BaLu$_2$O$_4$ in #62; r2SCAN; Frohlich constant for electrons: 2.20; binding energy of the electron polaron: 144 meV; polaron mass for electrons: 0.96 m_e; effective LO phonon energy ħω_LO: 64 meV